Computed values

amorphous mixed oxide of indium, gallium and zinc in the atomic proportions 2:1:1, O atom (neighbours Ga at 1.97 Å (which has 4 O), Ga at 1.99 Å (4 O), Zn at 2.11 Å (4 O), In at 2.30 Å (6 O); 2.21 Å from the defect) at an O vacancy (charge +2; the missing O was bonded to 1 In, 1 Ga and 1 Zn; nearest metals Ga at 2.1 Å, Zn at 2.1 Å, In at 2.3 Å, In at 3.7 Å and In at 3.8 Å) by LAK on r²SCAN geometries (remark: such values missed their lab check; a learned potential made the glass) → ¹⁷O quadrupolar coupling constant C_Q -4.03 MHz, ηQ 0.66
low-density amorphous InGaZnO₄ (5.24 g/cm³), O atom (bonded to 3 In and 1 Zn at 2.07 to 2.25 Å), defect-free, quenched sample 3 by DFT (r2SCAN) (remark: such values missed their lab check; a learned potential made the glass) → ¹⁷O quadrupolar coupling constant C_Q -2.99 MHz, ηQ 0.59
amorphous mixed oxide of indium, gallium and zinc in the atomic proportions 2:1:2, O atom (neighbours Ga at 1.91 Å (which has 5 O), In at 2.04 Å (5 O), In at 2.19 Å (6 O); 3.23 Å from the defect) at an O vacancy holding one H (charge -1; as H on metal; the missing O was bonded to 3 In; nearest metals In at 2.1 Å, In at 2.1 Å, In at 2.2 Å, Ga at 3.3 Å and In at 3.3 Å) by HSE06 on r²SCAN geometries (remark: such values missed their lab check; a learned potential made the glass; metals trap two of the electrons, and in HSE06 such forms are almost never as stable as charge +1) → ¹⁷O quadrupolar coupling constant C_Q 5.15 MHz, ηQ 0.84
amorphous mixed oxide of indium, gallium and zinc in the atomic proportions 5:1:3, O atom (bonded to 2 In and 2 Zn; 3.25 Å from the defect) at interstitial H (charge -1; as H on metal; nearest metals In at 1.9 Å, In at 2.1 Å, Ga at 2.2 Å, Zn at 3.0 Å and Zn at 3.1 Å) by LAK on r²SCAN geometries (remark: such values missed their lab check; a learned potential made the glass; usually not the lowest form at this charge) → ¹⁷O quadrupolar coupling constant C_Q -3.64 MHz
amorphous mixed oxide of indium, gallium and zinc in the atomic proportions 1:3:2, O atom (neighbours Ga at 1.91 Å (which has 4 O), In at 2.14 Å (5 O), In at 2.14 Å (5 O), Zn at 2.43 Å (4 O); 2.69 Å from the defect) at an O vacancy holding one H (charge -1; as H on metal; the missing O was bonded to 1 In and 2 Ga; nearest metals Ga at 1.5 Å, Ga at 1.7 Å, In at 2.7 Å, Zn at 3.1 Å and In at 3.5 Å) by HSE06 on r²SCAN geometries (remark: such values missed their lab check; a learned potential made the glass; metals trap two of the electrons, and in HSE06 such forms are almost never as stable as charge +1) → ¹⁷O quadrupolar coupling constant C_Q 2.44 MHz, ηQ 0.15
amorphous mixed oxide of indium, gallium and zinc in the atomic proportions 1:1:2, O atom (bonded to 2 In, 1 Ga and 1 Zn; 3.64 Å from the defect) at interstitial H (charge -1; as H on metal; nearest metals Zn at 1.8 Å, In at 1.9 Å, Zn at 2.9 Å, Ga at 3.0 Å and Zn at 3.2 Å) by HSE06 on r²SCAN geometries (remark: such values missed their lab check; a learned potential made the glass; usually not the lowest form at this charge) → ¹⁷O quadrupolar coupling constant C_Q 2.75 MHz